[rev-vdW-DF2] reaction Al(N(CH3)2)3* + TiCpCl3* → Al(N(CH3)2)3Cl* + TiCpCl2* on Al-terminated γ-TiAl(110) (remark: close to its periodic image, so may depend on the cell's size): transition-state Ti–Cl bond length for the bond being broken = 3.06 Å, d(Al–Cl) at the transition state for the incipient bond = 2.96 Å, magnitude of the imaginary frequency at the transition state in the rigid-slab approximation = 107 cm⁻¹, net Bader charge on the adsorbate in the activated complex = -2.01 e, change in forward activation energy on including zero-point energy = 0.02 eV